| Compound | Symmetry | System | Functional | Remark | Result |
|---|---|---|---|---|---|
| trigonal BaYCu2Ge2 | P-3m1 | point defect Va(Ba)^{×}, 24-atom cell | DFT-PBEsol | - | D(E) averaged from about 0.4 eV below to about 0.4 eV above EF 0.440 states/eV per atom |
| Ba3Ni2O6 | I4/mmm | Co substituting for Ni, 1 in 8 | DFT-HSE06 | doubtful: the cell isn't fully relaxed | D(E) averaged from about 0.4 eV below to about 0.4 eV above EF 0.176 states/eV per atom; spin polarization P close to the Fermi level 56.89 %; total magnetic moment per cell 13 μB; largest single-site spin moment (m_max) 3.164 μB |
| cubic MgTiPtPd | F-43m | point defect Va(Pt)^{×}, 32-atom cell | DFT-PBEsol | - | D(E) averaged from about 0.4 eV below to about 0.4 eV above EF 0.756 states/eV per atom |
| cubic Hf4Zr4Ir4CoNi3 | P-43m | - | DFT-r2SCAN | - | D(E) averaged from about 0.4 eV below to about 0.4 eV above EF 0.748 states/eV per atom; spin polarization P close to the Fermi level 2.04 %; largest single-site spin moment (m_max) 1.750 μB; mixing energy relative to HfZrIrCo and HfZrIrNi in the F-43m structure 1.160 meV per atom |
| Mn3AlTe6 | P1 | P substituting for Te (next to 5 Mn), 1 in 18 | DFT-PBEsol | - | D(E) averaged from about 0.4 eV below to about 0.4 eV above EF 0.592 states/eV per atom; spin polarization P close to the Fermi level -7.39 %; total magnetic moment per cell 27.38 μB; largest single-site spin moment (m_max) 3.430 μB |
| trigonal Ti6Pb2O | P-3m1 | - | BLYP | - | D(E) averaged from about 0.4 eV below to about 0.4 eV above EF 1.065 states/eV per atom |
| cubic Nb4Mn4Ru4AlGa3 | P-43m | - | DFT-PBEsol | - | D(E) averaged from about 0.4 eV below to about 0.4 eV above EF 0.838 states/eV per atom; spin polarization P close to the Fermi level -62.53 %; largest single-site spin moment (m_max) 0.932 μB; mixing energy relative to NbMnRuGa and NbMnRuAl in the F-43m structure -0.398 meV per atom |
| trigonal TiV5S6 | P-31m | - | DFT (LDA) | - | D(E) averaged from about 0.4 eV below to about 0.4 eV above EF 0.791 states/eV per atom |
| La2CuGa4Al3 | C222 | Ni substituting for Al (5-fold site), 1 in 9 | DFT-r2SCAN | - | D(E) averaged from about 0.4 eV below to about 0.4 eV above EF 0.284 states/eV per atom |
| L12 PtNi3 | Pm-3m | Cu substituting for Ni, 1 in 24 | HISS | doubtful: the cells may be in different spin or electronic states, so their differences needn't come from the stated change | D(E) averaged from about 0.4 eV below to about 0.4 eV above EF 0.280 states/eV per atom; spin polarization P close to the Fermi level -23.03 %; total magnetic moment per cell 22.32 μB; largest single-site spin moment (m_max) 0.997 μB |
| hexagonal ZnPbTi4N2 | P-6m2 | point defect Va(N)^{×}, 32-atom cell | BEEF-vdW | - | D(E) averaged from about 0.4 eV below to about 0.4 eV above EF 0.670 states/eV per atom |
| tetragonal Hf2PdAg3 | P4mm | - | AM05 | - | D(E) averaged from about 0.4 eV below to about 0.4 eV above EF 0.415 states/eV per atom |
| tetragonal Sr3Nb2O7 | I4/mmm | point defect Va(Nb)^{×}, 24-atom cell | DFT-r2SCAN | - | D(E) averaged from about 0.4 eV below to about 0.4 eV above EF 0.387 states/eV per atom |
| orthorhombic Sc3CuZn2CdSi2 | Amm2 | - | r2SCAN-L | - | D(E) averaged from about 0.4 eV below to about 0.4 eV above EF 0.335 states/eV per atom |
| W3VS4Te4 | P3m1 | - | r2SCAN+D3(BJ) | doubtful | D(E) averaged from about 0.4 eV below to about 0.4 eV above EF 0.166 states/eV per atom |
| rhombohedral VRuCoSi3 | R3m | neutral vanadium self-interstitial, 24-atom cell | OFR2 | - | D(E) averaged from about 0.4 eV below to about 0.4 eV above EF 0.480 states/eV per atom |
| cubic Fe11Si5 | Pm-3m | - | DFT-r2SCAN | - | D(E) averaged from about 0.4 eV below to about 0.4 eV above EF 0.720 states/eV per atom; spin polarization P close to the Fermi level -10.95 %; largest single-site spin moment (m_max) 2.828 μB |
| tetragonal uranium oxytelluride (UOTe) | P4/nmm | - | rVV10+U | doubtful | D(E) averaged from about 0.4 eV below to about 0.4 eV above EF 0.127 states/eV per atom; spin polarization P close to the Fermi level 34.96 % |
| tetragonal Ba2AgGa4Ge3 | P-4m2 | - | DFT-r2SCAN | - | D(E) averaged from about 0.4 eV below to about 0.4 eV above EF 0.326 states/eV per atom |
| orthorhombic ScZnGaAl | Pmmm | point defect Ti(Sc), 1 in 8 | DFT-r2SCAN | - | D(E) averaged from about 0.4 eV below to about 0.4 eV above EF 0.293 states/eV per atom |
| In2AlN2As | P3m1 | S substituting for As, 1 in 4 | r2SCAN+SOC | - | D(E) averaged from about 0.4 eV below to about 0.4 eV above EF 0.065 states/eV per atom |
| cubic Mg2NiAg | Fm-3m | point defect Va(Ag)^{×}, 32-atom cell | DFT (LDA) | - | D(E) averaged from about 0.4 eV below to about 0.4 eV above EF 0.408 states/eV per atom |
| tetragonal Zr4IrPt | P4/mcc | point defect Va(Ir)^{×}, 24-atom cell | HSEsol | doubtful: the average over energy may be far from the value at the Fermi level itself, and can even change the other way | D(E) averaged from about 0.4 eV below to about 0.4 eV above EF 0.918 states/eV per atom |
| tetragonal Sc4BBi2 | I4/mmm | point defect Sn(Bi), 1 in 10 | DFT-r2SCAN | - | D(E) averaged from about 0.4 eV below to about 0.4 eV above EF 0.556 states/eV per atom |